{"compound": "FeGaAl intermetallic", "space_group": "I4mm", "system": "neutral iron-on-gallium antisite, 27-atom cell", "method": "r²SCAN", "net magnetic moment of the simulation cell (spin only) [Bohr magnetons]": 15, "highest spin magnetic moment among all atomic sites [Bohr magnetons]": 2.804}
{"compound": "Rb3KCu2P2", "space_group": "Pm", "system": "neutral Rb vacancy (site 2 of 3), 32-atom cell", "method": "HSE", "calculated widest band gap in the vicinity of the Fermi level [eV]": 1.506, "highest spin magnetic moment among all atomic sites [Bohr magnetons]": 0.072}
{"compound": "Pu₂Pt intermetallic", "space_group": "Pnma", "method": "GGA-PBEsol", "volume [A^3/atom]": 23.0}
{"compound": "CdHgSSe", "space_group": "Pmn21", "system": "(100) surface, 10.6 Å film", "method": "Stillinger-Weber (force field)", "surface energy [J m⁻²]": 0.72}
{"compound": "PdFe₃CuNi₂ intermetallic", "space_group": "P1", "method": "BEEF-vdW", "calculated band-gap energy [eV]": 0.00}
{"compound": "UCuGe", "space_group": "P-6m2", "system": "(11-20) surface, 6.1 Å film", "method": "DFT-LDA", "WF [eV]": 4.03}
{"compound": "KLaTi2O6", "space_group": "P4/mmm", "method": "GGA-PBEsol", "unit-cell parameter a [angstrom]": 3.887, "lattice constant c [angstrom]": 7.805}
{"compound": "YSc2Ni3", "system": "(110) film, about 9 Å thick", "method": "HISS", "calculated band-gap energy [eV]": 0.00}
{"compound": "manganese nitride Mn₆N", "space_group": "C2/m", "system": "neutral interstitial hydrogen atom, 28-atom cell", "method": "PBEsol+DMFT", "largest persistent d-electron local moment in the paramagnet [Bohr magnetons]": 0.591, "largest instantaneous d-shell moment m_inst [Bohr magnetons]": 2.153}
{"compound": "RbCoF3", "space_group": "P4/mmm", "system": "Cu substituting for Co, 1 in 6", "method": "r2SCAN-L", "remark": "doubtful: the cells may be in different spin or electronic states, so their differences needn't come from the stated change", "density of states N(E) averaged over approximately E_F ± 0.4 eV [states/eV per atom]": 0.456}
{"compound": "lanthanum nickel silicide La₂Ni₉Si", "space_group": "Cmmm", "method": "r²SCAN", "density of states N(E) averaged over approximately E_F ± 0.4 eV [states/eV per atom]": 0.865}
{"compound": "CdZn2SSe2", "space_group": "I-4m2", "system": "(100) surface, 10.0 Å film", "method": "r2SCAN+D4", "CBM depth below vacuum [eV]": 3.87}
{"compound": "cadmium zinc oxide CdZn₆O₇", "space_group": "C2", "system": "neutral interstitial hydrogen atom, 28-atom cell, from the pure elements", "method": "r²SCAN", "energy of formation [eV]": 0.92}
{"compound": "Ge₉C", "space_group": "Cm", "system": "neutral germanium monovacancy (site 4 of 5), 30-atom cell", "method": "GGA-PBEsol", "density of states N(E) averaged over approximately E_F ± 0.4 eV [states/eV per atom]": 0.261}
{"compound": "magnesium beryllium cadmium telluride MgBeCd₂Te₄", "space_group": "P1", "method": "r²SCAN", "unit-cell parameter a [angstrom]": 4.430, "b-axis length [angstrom]": 7.720, "lattice constant c [angstrom]": 7.785}
{"compound": "UV2O6", "space_group": "P-31m", "system": "(11-20) surface, 9.9 Å film", "method": "HSE", "highest spin magnetic moment among all atomic sites [Bohr magnetons]": 1.364}
{"compound": "HfPd₂Cu intermetallic", "space_group": "Pmmn", "system": "niobium replacing hafnium, 1 in 8", "method": "r2SCAN+SOC", "remark": "doubtful: it includes the strain energy of another functional's geometry", "substitutional energy [eV]": 1.27}
{"compound": "Hf₂IrAl₃ intermetallic", "space_group": "R3̄m", "system": "neutral aluminum-on-hafnium antisite, 24-atom cell, from the pure elements", "method": "PET-OMAD-S (machine-learned potential)", "energy of formation [eV]": 0.80}
{"compound": "manganese mononitride (MnN)", "space_group": "I4/m", "system": "(1 1 0) surface, 15.8 Å film", "method": "GGA-PBEsol", "surface energy [J m⁻²]": 1.00}
{"compound": "Au2Ag7Ga2", "space_group": "C2/m", "method": "r²SCAN", "volume [A^3/atom]": 17.4}
{"compound": "silicon dioxide (SiO₂)", "space_group": "P6₃22", "system": "rhenium replacing silicon, 25% Re", "method": "HSE", "remark": "doubtful: differences from other cells or methods may come from unequal k-meshes, smearings or other settings", "highest spin magnetic moment among all atomic sites [Bohr magnetons]": 0.805}
{"compound": "ordered Cd₀.₂₅Hg₀.₇₅S₀.₂₅Te₀.₇₅", "space_group": "Pmm2", "method": "r²SCAN", "unit-cell parameter a [angstrom]": 4.544, "b-axis length [angstrom]": 4.552, "lattice constant c [angstrom]": 12.72}
{"compound": "CoIn₂ intermetallic", "space_group": "I4/mcm", "system": "(1 0 1) surface, 6.3 Å film", "method": "PBEsol+SOC", "remark": "doubtful: the cells may differ in a second way, such as a distortion that only some of them made, so their differences needn't come from the stated change", "magnetization M [μ_B/atom]": 0.04}
{"compound": "CdZn3S3Se", "space_group": "Cm", "method": "PET-OMat-S (machine-learned potential)", "remark": "without LO-TO splitting", "highest optical phonon frequency at Γ [cm^-1]": 306}
{"compound": "Mg2SiO4", "space_group": "Cmc21", "system": "Sc substituting for Mg (4-fold site), 1 in 12", "method": "r2SCAN+D3(BJ)", "remark": "doubtful: it includes the strain energy of another functional's geometry", "substitutional energy [eV]": 0.89}
{"compound": "MoSi2-type Ti₂Pd", "space_group": "I4/mmm", "system": "molybdenum replacing palladium, 1 in 9", "method": "HSE", "density of states N(E) averaged over approximately E_F ± 0.4 eV [states/eV per atom]": 0.515}
{"compound": "Ta2WSe4Te2", "space_group": "P3m1", "system": "neutral Te vacancy (site 2 of 2), 36-atom cell, from the pure elements", "method": "SevenNet-l3i5 (machine-learned potential)", "remark": "doubtful: it includes the strain energy of another functional's geometry", "energy of formation [eV]": 1.89}
{"compound": "SrCaPd4In2", "space_group": "P-6m2", "system": "neutral Ca-on-Sr antisite, 32-atom cell", "method": "HISS", "density of states N(E) averaged over approximately E_F ± 0.4 eV [states/eV per atom]": 0.387}
{"compound": "(0 0 1)-oriented epsilon-FeSi-type nickel monosilicide surface", "system": "8.9 Å film", "method": "HSE", "density of states N(E) averaged over approximately E_F ± 0.2 eV [states/eV per atom]": 0.190}
{"compound": "CaTlSCl", "space_group": "R3m", "system": "isolated sheet, 1 layer", "method": "r2SCAN+rVV10", "energy of cleavage [J m⁻²]": 0.33}
{"compound": "europium(III) phosphate (EuPO₄)", "space_group": "P2₁/c", "system": "neutral europium self-interstitial, 24-atom cell, from the pure elements", "method": "GGA-PBEsol", "energy of formation [eV]": -2.58}
{"compound": "wurtzite CdSe", "space_group": "P63mc", "system": "Nb substituting for Cd, 12.5% Nb", "method": "HSE", "remark": "doubtful: the moment doesn't fit the electron count, so bands are partly filled on this k-mesh", "calculated widest band gap in the vicinity of the Fermi level [eV]": 1.042, "calculated energy of the lowest unoccupied state relative to the highest occupied state [eV]": 0.000, "net magnetic moment of the simulation cell (spin only) [Bohr magnetons]": 2.75, "highest spin magnetic moment among all atomic sites [Bohr magnetons]": 1.841, "lab value": "undoped CdSe (P63mc): band gap 1.7 eV (bulk)"}